C6N4 (space group P21/c) / HSE06+D3 / shortest distance from N to its first shell of neighbours 1.152 Å / longest distance from N to its first shell of neighbours 1.153 Å
Sc<sub>2</sub>ZrTaN<sub>4</sub> (space group P2/m) / DFT (r2SCAN) / shortest distance from N to its first shell of neighbours 2.210 Å / longest distance from N to its first shell of neighbours 2.278 Å
BaSrNH (space group Cm) / DFT (r2SCAN) / shortest distance from N to its first shell of neighbours 2.565 Å / longest distance from N to its first shell of neighbours 2.764 Å
TlH2N (space group P21/m) / r2SCAN+rVV10 / shortest distance from N to its first shell of neighbours 1.025 Å / longest distance from N to its first shell of neighbours 1.025 Å
F5H2NTe (space group P2_1, monoclinic) / rev-vdW-DF2 / shortest distance from N to its first shell of neighbours 1.031 Å / longest distance from N to its first shell of neighbours 1.032 Å
Y6N5F (space group C2/m) / DFT (r2SCAN) / shortest distance from N to its first shell of neighbours 2.321 Å / longest distance from N to its first shell of neighbours 2.479 Å
Si<sub>4</sub>H<sub>8</sub>N<sub>2</sub>S<sub>2</sub> (space group C2/c) / r2SCAN+rVV10 / shortest distance from N to its first shell of neighbours 1.467 Å / longest distance from N to its first shell of neighbours 1.467 Å
Y<sub>4</sub>CNS<sub>2</sub> (space group P2/m) / DFT (r2SCAN) / shortest distance from N to its first shell of neighbours 2.501 Å / longest distance from N to its first shell of neighbours 2.507 Å
C10H6N2O4 (space group P-1), at 4.5 GPa / r2SCAN+D3(BJ) (remark: doubtful) / shortest distance from N to its first shell of neighbours 1.221 Å / longest distance from N to its first shell of neighbours 1.230 Å
ordered W<sub>0.6</sub>Mo<sub>0.4</sub>N (space group Cm) / DFT (r2SCAN) / shortest distance from N to its first shell of neighbours 2.147 Å / longest distance from N to its first shell of neighbours 2.252 Å
C<sub>26</sub>H<sub>8</sub>F<sub>4</sub>N<sub>4</sub>S<sub>2</sub> (space group P2<sub>1</sub>/c) / HSE06+D3 / shortest distance from N to its first shell of neighbours 1.156 Å / longest distance from N to its first shell of neighbours 1.156 Å
ordered Ta<sub>0.5</sub>Nb<sub>0.5</sub>N (space group Cm) / DFT (r2SCAN) / shortest distance from N to its first shell of neighbours 1.962 Å / longest distance from N to its first shell of neighbours 2.142 Å